Computed values

DFT (PBE) gives BiAuO3 (space group Ama2) (remark: doubtful: it includes the strain energy of another functional's geometry) an E_form of -0.72 eV atom⁻¹.

PET-OMAD-S (machine-learned potential) predicts that Ga3AlSb4 (space group P3m1) has an E_form of -0.12 eV atom⁻¹.

PET-MAD-S 1.6 (machine-learned potential) gives ScAl4InN6 (space group C2/m) an E_form of -1.23 eV atom⁻¹.

rSCAN predicts that GeSi3 (space group Fmm2) (remark: doubtful: it includes the strain energy of another functional's geometry) has an E_form of 0.12 eV atom⁻¹.

DFT-LDA predicts that MgCdGe2As4 (space group I-4) has an E_form of -0.14 eV atom⁻¹.

MACE-MPA-0 (machine-learned potential) predicts that TaWCN (space group Cm) has an E_form of -0.42 eV atom⁻¹.

DFT (PBEsol) predicts that an isolated sheet of Hf2ZrSnSe8 has an E_form of -1.03 eV atom⁻¹.

DFT-LDA predicts that a sheet of BaSnPCl (space group R3m) (1 layer) (remark: doubtful: it includes the strain energy of another functional's geometry) has an E_form of -1.16 eV atom⁻¹.

DFT-LDA gives HgZnTe2 (space group R3m) (remark: doubtful: it includes the strain energy of another functional's geometry) an E_form of -0.22 eV atom⁻¹.

DFT (PBE) gives Al2GeSiO7 (space group Cm) (remark: doubtful: it includes the strain energy of another functional's geometry) an E_form of -2.53 eV atom⁻¹.

DFT (PBE) gives W4SnMo3S16 (space group P-6m2) (remark: doubtful: it includes the strain energy of another functional's geometry) an E_form of -0.61 eV atom⁻¹.

MACE-MPA-0 (machine-learned potential) gives MgGe2ZnO4 (space group Cmmm) an E_form of -1.34 eV atom⁻¹.

DFT (PBEsol) gives Ti2Ni2GeSi (space group P2_1/m) an E_form of -0.83 eV atom⁻¹.

DFT (PBEsol) predicts that TiIrO4 (space group Cmmm) has an E_form of -1.94 eV atom⁻¹.

DFT (PBEsol) gives an isolated sheet of BiSbI5Br an E_form of -0.66 eV atom⁻¹.

DFT (r2SCAN) predicts that Ga2O3 (space group R-3) (remark: doubtful: it includes the strain energy of another functional's geometry) has an E_form of -2.03 eV atom⁻¹. In experiments on Ga2O3 (C2/m), the formation enthalpy is -1080 kJ/mol (298 K).

DFT (PBEsol) gives NaBiSn2O6 (space group R3) an E_form of -1.64 eV atom⁻¹.

PET-MAD-S 1.6 (machine-learned potential) predicts that Sn2SiGe3 (space group P3m1) has an E_form of 0.07 eV atom⁻¹.

PET-OMat-S (machine-learned potential) predicts that Sc2InN3 (space group I4/mmm) has an E_form of -1.19 eV atom⁻¹.

r2SCAN+D3(BJ) gives a sheet of Bi2Sb2SeTe5 (space group C2/m) (1 layer) an E_form of -0.16 eV atom⁻¹.

rev-vdW-DF2 gives Ge2SeTe (space group P2_1/m) an E_form of -0.15 eV atom⁻¹.

DFT (PBEsol) gives Nb2AsP (space group Imm2) an E_form of -0.92 eV atom⁻¹.

MACE-MPA-0 (machine-learned potential) predicts that Ga2YInAl2N6 (space group Cm) has an E_form of -0.57 eV atom⁻¹.

DFT (PBEsol) predicts that NiCuZn2 (space group P4/mmm) (remark: doubtful: it includes the strain energy of another functional's geometry) has an E_form of -0.17 eV atom⁻¹.

DFT (r2SCAN) gives Al12P9Sb2As (space group Cm) an E_form of -0.61 eV atom⁻¹.

DFT-LDA gives stishovite (SiO2) (space group P4_2/mnm) an E_form of -3.12 eV atom⁻¹. As measured, it has a formation enthalpy of -874.4 kJ/mol (stishovite, 298 K).

PET-OMAD-S+D3(BJ) (machine-learned potential) predicts that In4Al2Ga2S3Se5 (space group Pm) has an E_form of -0.56 eV atom⁻¹.

DFT (PBEsol) gives ScInGaN3 (space group Cm) an E_form of -0.64 eV atom⁻¹.

PET-OMat-S (machine-learned potential) gives NbVN2 (space group P-6m2) an E_form of -1.02 eV atom⁻¹.

PBE+D3(BJ) gives Sn3S2Se4 (space group P3m1) an E_form of -0.42 eV atom⁻¹.

SevenNet-l3i5 (machine-learned potential) gives Ti2HfCN2 (space group P-3m1) an E_form of -1.50 eV atom⁻¹.

DFT (PBEsol) gives an isolated sheet of SnGeTeSe3 an E_form of -0.14 eV atom⁻¹.